DFT results

crystal; space group; functional; formation energy [eV/atom]; measured
orthorhombic lead chloride; -; r2SCAN+rVV10; -1.46; formation enthalpy = -359.6 kJ/mol (PbCl2 structure)
Cu3AsSe2S2; C2; r²SCAN; -0.23; -
HP-vanadyl pyrophosphate; -; r2SCAN+U; -2.47; -
NaPrO2; I41/amd; r²SCAN; -2.81; -
Ba2YInS5; Cmc21; r2SCAN+rVV10; -2.05; -
Ag2PdF5; C2/c; r²SCAN; -1.37; -
NdN (neodymium nitride); Fm-3m; r²SCAN; -1.59; formation enthalpy = -73 kcal/mol (NaCl type)
YSnF7; P21; r²SCAN; -3.51; -
Ge2SiS4; P21/c; r2SCAN+rVV10; -0.44; -
CuNi2SbO6; R3; r2SCAN+U; -1.23; -
glaserite-type K3HoV2O8; -; r²SCAN; -2.81; -
Ca3SnH2; Cmcm; r²SCAN; -0.75; -
Na3Sc2(BO3)3; R-3c; r²SCAN; -2.85; -
SrAlSiH; P3m1; r²SCAN; -0.53; -
Dion–Jacobson CsNdTa2O7; P4/mmm; r²SCAN; -3.17; -
α-MnS; Fm-3m; r²SCAN; -1.08; formation enthalpy = -213.8 kJ/mol (alabandite, 298.15 K)
cubic pyrochlore yttrium pyrogermanate; -; r²SCAN; -2.85; -
SmTe2 (samarium ditelluride); P4/nmm; r2SCAN+rVV10; -1.46; -
NdPd3S4; Pm-3n; r²SCAN; -1.07; -
MgNi2P; Pnma; r²SCAN; -0.58; -
FeScIrO6; P-31c; r2SCAN+U; -1.83; -
Ba2MnAs2; Ibam; r2SCAN+rVV10; -1.19; -
Pr2BiO2; I4/mmm; r²SCAN; -2.78; -
Sm(SeO3)Cl; Pnma; r²SCAN; -2.20; -